First-principles data

## CuPtNi in No. 107
DFT-r2SCAN results
optical absorption per unit volume of a small spherical particle in water between 400 and 700 nm: 16 μm²/μm³
optical absorption per unit volume of a small spherical particle in water between 700 and 1350 nm: 3.5 μm²/μm³

## La2Cu3GaSn4 in P-4m2
DFT-r2SCAN results
optical absorption per unit volume of a small spherical particle in water between 400 and 700 nm: 14 μm²/μm³
optical absorption per unit volume of a small spherical particle in water between 700 and 1350 nm: 4.7 μm²/μm³

## Pd6Mg5Ca in No. 10
DFT-r2SCAN results
optical absorption per unit volume of a small spherical particle in water between 400 and 700 nm: 31 μm²/μm³
optical absorption per unit volume of a small spherical particle in water between 700 and 1350 nm: 3.8 μm²/μm³

## AlSc3 in No. 221
DFT-r2SCAN results
optical absorption per unit volume of a small spherical particle in water between 400 and 700 nm: 24 μm²/μm³
optical absorption per unit volume of a small spherical particle in water between 700 and 1350 nm: 4.7 μm²/μm³

## Pd4TiHf in No. 12
DFT-r2SCAN results
optical absorption per unit volume of a small spherical particle in water between 400 and 700 nm: 9.8 μm²/μm³
optical absorption per unit volume of a small spherical particle in water between 700 and 1350 nm: 7.0 μm²/μm³

## GaTa2B in No. 194
DFT-r2SCAN results
optical absorption per unit volume of a small spherical particle in water between 400 and 700 nm: 12 μm²/μm³
optical absorption per unit volume of a small spherical particle in water between 700 and 1350 nm: 5.4 μm²/μm³

## Ba3IrZn in P21/m
r2SCAN+rVV10 results
optical absorption per unit volume of a small spherical particle in water between 400 and 700 nm: 22 μm²/μm³
optical absorption per unit volume of a small spherical particle in water between 700 and 1350 nm: 9.0 μm²/μm³

## LaZr5 in P-6m2
DFT-r2SCAN results
optical absorption per unit volume of a small spherical particle in water between 400 and 700 nm: 12 μm²/μm³
optical absorption per unit volume of a small spherical particle in water between 700 and 1350 nm: 3.3 μm²/μm³